AgBiOSe (P4/nmm) was studied in mBJ, where its CBM effective mass equals 0.26 mₑ.
Within PBEsol, Ga5Al3P8 (P3m1) is found to have a CBM effective mass of 0.32 mₑ.
CdZnGe2P3As (P1) was studied in r2SCAN (remark: doubtful), where its CBM effective mass equals 0.10 mₑ.
Cd2Be4SOTe4 (C2) was studied in LDA, where its CBM effective mass equals 0.17 mₑ.
Within r2SCAN+D3(BJ)-ATM, Sb3AsO4F4 (P1) (remark: doubtful) is found to have a CBM effective mass of 0.83 mₑ.
Within r2SCAN, LiHg2TlSe2S2 (C2) is found to have a CBM effective mass of 0.09 mₑ.
Within LDA, Cu2GeCl6 (R-3) is found to have a CBM effective mass of 0.38 mₑ.
Within PBEsol, InGa3Al4P8 (R3m) is found to have a CBM effective mass of 0.36 mₑ.
Within r2SCAN, In4Si3GeO14 (R-3m) is found to have a CBM effective mass of 0.29 mₑ.
AlGa2ScN4 (P-4m2) was studied in rSCAN, where its CBM effective mass equals 0.30 mₑ.
KRb3Ge2As4 (Cm) was studied in PBEsol (remark: doubtful), where its CBM effective mass equals 0.97 mₑ.
Within r2SCAN, Ga2SrS4 (I422) is found to have a CBM effective mass of 0.43 mₑ.
Within r2SCAN, Nb2ScLuO8 (I-4m2) is found to have a CBM effective mass of 1.07 mₑ.
Within v2-sregTM, Y3Sc2Ga2N7 (I4/mmm) is found to have a CBM effective mass of 0.21 mₑ.
Within LMBJ, CsRbNa2Cd2O4 (Cm) is found to have a CBM effective mass of 0.46 mₑ.
KInO2 (P63/mmc) was studied in LDA, where its CBM effective mass equals 0.30 mₑ.
Lu4SrBa2O9 (R3) was studied in r2SCAN+D3(BJ), where its CBM effective mass equals 0.46 mₑ.
Within rVV10, BiInSe (P2_1/m) is found to have a CBM effective mass of 0.15 mₑ.
Within PBEsol, Ba2Ti3O8 (C2/m) (remark: doubtful) is found to have a CBM effective mass of 2.36 mₑ.
InGaK2O4 (P2/m) was studied in r2SCAN+D3(BJ)-ATM, where its CBM effective mass equals 0.33 mₑ.
Y2C3N6 (C2/m) was studied in r2SCAN, where its CBM effective mass equals 0.80 mₑ.
ScLiSTe (Cc) was studied in vdW-DF3-opt1, where its CBM effective mass equals 1.17 mₑ.
RbNa5P2 (P3m1) was studied in HSE06, where its CBM effective mass equals 0.13 mₑ.
Within MS-PBEl, La2KCsO4 (P-6m2) is found to have a CBM effective mass of 0.67 mₑ.
CdZnCl4 (P222_1) was studied in PBEsol, where its CBM effective mass equals 0.47 mₑ.
Within r2SCAN+rVV10, KRbSnCl6 (P3m1) is found to have a CBM effective mass of 0.61 mₑ.
Within mTASK, BiCdMgLi2Sb (Pmm2) is found to have a CBM effective mass of 0.12 mₑ.
SiGeBi2Se6 (P31m) was studied in optPBE-vdW, where its CBM effective mass equals 0.15 mₑ.
Within PBEsol, MgRbSbCl6 (P312) is found to have a CBM effective mass of 1.25 mₑ.
Within r2SCAN+D3(BJ), BiLuO2I2 (P4mm) is found to have a CBM effective mass of 0.27 mₑ.
Within PBEsol+D3(BJ), SnLa2CaO6 (R3) is found to have a CBM effective mass of 0.60 mₑ.
Within v2-sregTM, PbSrCl4 (R-3m) (1 + 1 superlattice) is found to have a CBM effective mass of 0.73 mₑ.